First-principles data

Compound; Theory; Calculated bandgap of MoSe2 [eV]; Calculated bandgap of PtSeTe [eV]
PtSeTe/MoSe2 vdW heterojunction; HSE06 with r²SCAN's spin-orbit shift; 1.79; 1.13